Computed values

Task: estimate the r2SCAN+rVV10 result for orthorhombic chromium dichloride (CrCl2) (Pnnm).
Answer: magnetization M 0.00 μB per atom

Q: What does r²SCAN give for L12 Mg3Sn?
A: The magnetization M is 0.00 μB per atom.

Task: estimate the r²SCAN result for LaPtNbO6 (F-43m).
Answer: magnetization M 0.00 μB per atom

Q: What does r²SCAN give for tetragonal magnesium vanadium oxide Mg8VO9 (I4/mmm)?
A: The magnetization M is 0.00 μB per atom.

Task: estimate the r2SCAN+U result for orthorhombic zinc nickel zirconium oxide ZnNi2ZrO5 (Pmma).
Answer: magnetization M 0.00 μB per atom

Task: estimate the r²SCAN result for WMo2N3 (P63/mcm).
Answer: magnetization M 0.00 μB per atom

Task: estimate the r2SCAN+rVV10 result for ScHf(CN2)2N (P1).
Answer: magnetization M 0.00 μB per atom

Task: estimate the r²SCAN result for Li2CoNi6Ga3 (I4/mmm).
Answer: magnetization M 0.00 μB per atom